The etch step (*O)Si(OH)3 + H2O(g) → *OH + Si(OH)4(g) (H2O breaking the last Si-O back bond; once the site has reacted with 2 H2O) on amorphous SiO2 surface bearing 1.4 free OH groups per square nanometer (Si site, reactant r(Si-O) = 1.61, 1.63, 1.63, 1.63 Å, rupture of the 1.63 Å bond, A_cell = 1.45 nm²) was studied in HSE06-D3(BJ)//r2SCAN+rVV10 with a CCSD(T) cluster correction (remark: not checked against measurements; one patch of a glass that a learned potential made; one site of one small amorphous model; the reference surface relaxed to a lower form; the surface is metastable, as it has a lower form), where its adsorption energy before reaction (negative if bound) equals -0.65 eV, its reaction energy (from the separated reactants to the separated products) equals 0.97 eV, its reaction energy (from the separated reactants to the adsorbed products, before desorption) equals -0.14 eV and its desorption energy of the gaseous product equals 1.11 eV.